DFT results

At the hybrid DFT (HSE06) level, a substitutional Cr impurity at the Hf site in monoclinic HfO$_2$ (net spin 2 μB at charge 0 and 3 μB at charge -1) (remark: the host also self-traps holes; such barriers missed their lab check, and real ones can be far lower) shows a classical hole capture barrier at charge -1 from the configuration coordinate diagram of 0.07 eV and an activation barrier for capture of a hole at charge -1, Marcus model of 0.03 eV.